Computed values

[transition-state theory on optB88-vdW//r2SCAN+rVV10] clean tungsten (110) surface, reaction [C2H3O2]* + Hf(MeCp)2Me(OMe) → Me* + [C2H3O2]Hf(MeCp)2(OMe)* (Hf(MeCp)2Me(OMe) = methoxo(methyl)bis(methylcyclopentadienyl)hafnium) at a full inhibitor layer of acetic acid (bound by AcOH → C2H3O2* + ½ H2; 7.4 per nm²), 1.48 nm² periodic slab, gas held at 10 Pa (remark: not checked against measurements; from a constrained structure, not a true saddle; its electronic state is in doubt; the final products' energy is unknown; with estimated vibrations): log10 of the net rate per site in s⁻¹, ignoring competing reactions (150 °C) = -76.6, log10 of the net rate per site in s⁻¹, ignoring competing reactions (250 °C) = -62.9, log10 of the net rate per site in s⁻¹, ignoring competing reactions (350 °C) = -53.7
[r2SCAN + SOC] Li3Ga2 in R-3m, no. 166, r2SCAN-relaxed structure: mean Fermi velocity = 10.3 ×10⁵ m/s
[ωB97X-D3(BJ)] gaseous WO2Et2⁺, doublet, rearranged, cation of: diethyldioxotungsten: Hirshfeld charge on the W atom = 0.84 e, Hirshfeld charge on each O atom = -0.27 e, Hirshfeld spin population on the W atom = 0.19, Hirshfeld spin population on each O atom = 0.02
[HSE06+D3(BJ)] O vacancy in the near-interface region of amorphous HfO2 on a single WSe2 layer, 4.2 Å deep in the a-HfO2 layer measured from interface 2, bonded to 3 Hf (remark: one site in one model; a nearby site is lower; a lower state of another sort isn't counted; not converged with the cell's size; a lower structure may be missing; this method missed its lab check): transition level above valence band of monolayer WSe2 (+2/0) = 1.72 eV, transition level below conduction band of monolayer WSe2 (+2/0) = 0.03 eV, transition level above valence band of amorphous HfO2 (+2/0) = 4.02 eV, transition level below conduction band of amorphous HfO2 (+2/0) = 1.53 eV
[DFT-r2SCAN] 2H-WSe2, vacancy–hydrogen complex (V_Se–H_i), 2H polytype, at the measured lattice, charge +1, C3v symmetry, atom: the defect's H, with 3 W as neighbours: single-atom (Einstein) wavenumber (stiffest axis, with all other atoms held) = 1042 cm-1, single-atom (Einstein) wavenumber (middle axis, with all other atoms held) = 820 cm-1, single-atom (Einstein) wavenumber (softest axis, with all other atoms held) = 809 cm-1
[optB88-vdW//r2SCAN+rVV10] OH-terminated amorphous TiO2 (4.1 OH nm⁻²), reaction O-H* + Hf(NO3)4 → O-Hf(NO3)3* + HNO3, surface cell area 1.46 nm² (remark: not checked against measurements; one patch of a glass that a learned potential made): reaction energy (from the separated reactants to the adsorbed products) = -1.06 eV, reaction energy (from the separated reactants to the separated products) = -0.24 eV, desorption energy of the gaseous product = 0.82 eV
[PBE0-D3(BJ)/SMD//B3LYP-D4] aqueous reaction H3PO4 + Ga(OH)2(OGaF(OH)(H2O))(H2O) → P(O)(OH)2(OGaF(OH)(H2O)) + Ga(OH)3(H2O), un-ionized molecules at 1 M in pure water, without explicit solvation (remark: checked against only a few measurements): Gibbs energy of reaction at 25 °C = 4.1 kJ/mol
[r2SCAN with HSE06 band edges] GeSi3 in P-4m2, Se on Ge's site, an ordered alloy (remark: this method missed its lab check): transition level above valence band (+2/+1) = 0.35 eV, transition level below conduction band (+2/+1) = 0.57 eV
[DFT-HSE06] AlN, zinc substitutional on aluminum (Zn_Al) (remark: a lower state may be missing; the host's gap may be too narrow; not checked against measurements): transition level above valence band (+1/0) = 0.16 eV, transition level below conduction band (+1/0) = 5.44 eV, transition level above valence band (0/-1) = 0.90 eV, transition level below conduction band (0/-1) = 4.69 eV [experiment: AlN (wurtzite, P63mc): defect level above the valence band 740 meV (film, for Zn, acceptor, photoluminescence)]
[PBEsol + SOC + Boltzmann transport] C40 TaSi2(0001) with a flat, clean surface, primitive surface cell (remark: the same calculation in r2SCAN missed its lab check on pure metals): diffuseness 1 - p of electron scattering (share of drift momentum lost, 0 if specular) = 0.088, added resistivity times thickness per surface of a thick film (averaged over current directions) = 2.34 μΩ cm nm, added resistivity times thickness per surface of a thick film (current along the less resistive of two perpendicular surface axes) = 2.23 μΩ cm nm, added resistivity times thickness per surface of a thick film (current along the more resistive of two perpendicular surface axes) = 2.45 μΩ cm nm, diffuseness 1 - p of electron scattering (share of drift momentum lost, 0 if specular) (before relaxation) = 0.082, added resistivity times thickness per surface of a thick film (if it were fully diffuse) = 26.49 μΩ cm nm
[rev-vdW-DF2] single C atom adsorbed on a suspended 2H-MoSe2 monolayer (remark: the same atoms are lower as another defect; such values missed their lab check): transition level above valence band (+2/+1) = -0.25 eV, transition level below conduction band (+2/+1) = 1.74 eV, transition level relative to the vacuum level (+2/+1) = -5.78 eV, transition level above valence band (+1/0) = 0.56 eV, transition level below conduction band (+1/0) = 0.93 eV, transition level relative to the vacuum level (+1/0) = -4.97 eV
[a collision-limit estimate on r2SCAN-D4//PBE0-D3(BJ) with Lindemann falloff] the gas-phase reaction Al(hfac)Cl2 → Al(CF3C(O)CHCO)Cl2 + CF3, hfac: hexafluoroacetylacetonate (remark: not checked against measurements): log10 of an upper bound on the rate constant in s⁻¹ (300 °C, in 100 Pa of N2) = -12.9
[DFT-r2SCAN] amorphous In-Ga-Zn oxide (In:Ga:Zn = 1:1:4), O atom (bonded to 1 Ga and 3 Zn; 2.96 Å from the defect) at an O vacancy (charge 0; the missing O was bonded to 1 In, 1 Ga and 1 Zn; nearest metals In at 1.9 Å, Zn at 2.0 Å, Ga at 2.0 Å, Zn at 3.2 Å and Zn at 3.3 Å) (remark: such values missed their lab check; a learned potential made the glass; it may ionize in a larger cell): quadrupole coupling C_Q of ¹⁷O = 1.79 MHz, field-gradient asymmetry η = 0.87
[transition-state theory on ωB97M-V//PBE0-D3(BJ)] gas-phase reaction As(OMe)3 + H2O → As(OH)(OMe)2 + MeOH (remark: not checked against measurements; the barrier from the reactants' complex may be much higher): log10 of the rate per molecule in s⁻¹ under 100 Pa of the co-reactant (200 °C) = -9.2, log10 of the rate per molecule in s⁻¹ under 100 Pa of the co-reactant (300 °C) = -7.2, log10 of the rate per molecule in s⁻¹ under 100 Pa of the co-reactant (400 °C) = -5.8
[HSE06 at r2SCAN's lattice] zinc-blende GaP in F-43m, interstitial P, charge +1, Cs symmetry, local vibrational mode: the highest of 6 found about its light atoms (remark: further local modes may be missing): harmonic wavenumber (64-site cell, one k-point) = 501 cm-1
[DFT-HSE06] Ca/Zr co-substituted wurtzite AlN with cation-site fractions of 25% Ca and 25% Zr, single-domain, fully relaxed Al24Ca12Zr12N48 supercell, one special quasi-random structure (remark: not checked against measurements): elastic constant C11 = 223 GPa, elastic constant C12 = 127 GPa, elastic constant C13 = 103 GPa, elastic constant C33 = 141 GPa, elastic constant C44 = 78 GPa